Computed values

| Formula | Case | Theory | Remark | C_Q(¹⁷O) [MHz] | Asymmetry parameter of the nuclear quadrupole interaction |
|---|---|---|---|---|---|
| amorphous InGaZnO4 | O atom (bonded to 1 In and 2 Ga at 1.86 to 2.16 Å), defect-free, quenched sample 3 | r2SCAN | such values missed their lab check; a learned potential made the glass | 5.50 | 0.50 |